Simulation summary

compound	case	functional	remark	force pulling the departing fragment back at t = 20.04 fs [eV/Å]	force pulling the departing fragment back at t = 41.04 fs [eV/Å]	force pulling the departing fragment back at t = 65.04 fs [eV/Å]	force pulling the departing fragment back at t = 98.04 fs [eV/Å]	force pulling the departing fragment back at t = 137.04 fs [eV/Å]	force pulling the departing fragment back at t = 188.04 fs [eV/Å]
fluorinated monoclinic HfO₂(001), 7.6 nm⁻² bridging F, then 5.7 nm⁻² O swapped for 2 F each	recoil ejection of HfF from the surface, kick along the outward normal to the group HfF as a whole, which has 2 Hf-O and 5 Hf-F bonds to the surface and whose Hf lies 1.61 Å below the highest atom, 1.06 nm² cell at 0 K, one trajectory after a recoil of 7.658 eV, the departing fragment being the kicked atoms with any ligands that hung on them, less any that have broken away	r2SCAN molecular dynamics	may be off, as the trajectory didn't conserve energy well	3.39	3.14	2.50	2.76	1.00	1.33